Calculated properties

crystal	symmetry	system	functional	remark	substitutional energy [eV]
Ta2WMoSe8	P1	As substituting for Se (site 7 of 8), 1 in 16	optB88-vdW	doubtful: it includes the strain energy of another functional's geometry	1.64
trigonal MgPb2Se3	P-3m1, no. 164	point defect I_{Se} (next to 6 Pb), 1 out of 12	LAK	doubtful: it includes the strain energy of another functional's geometry	1.22
rhombohedral Li6UO6	R-3m, no. 166	point defect F_{O}, 1 out of 24	SevenNet-l3i5+D3(BJ) (machine-learned potential)	-	-1.16
NiAs-type AlP	P63/mmc	Mo substituting for Al, 1 in 24	r²SCAN+D3(BJ)-ATM	-	0.67
trigonal Ca3Mg2Cu2As4	P-3m1, no. 164	point defect Sc_{Ca} (9-fold site), 1 out of 9	HSE06	doubtful: it includes the strain energy of another functional's geometry	1.19
hexagonal Zr2SbP	P63/mmc, no. 194	point defect Sc_{Zr}, 1 out of 16	HSE06	doubtful: it includes the strain energy of another functional's geometry	-0.03
tetragonal Mg12RhIn3	P4/mmm, no. 123	point defect Tl_{In} (site 2 of 2), 1 out of 6	LAK	doubtful: it includes the strain energy of another functional's geometry	0.58
Li2O	Pnma	Rb substituting for Li (3-fold site), 1 in 32	PBEsol	doubtful: the cell isn't fully relaxed	3.73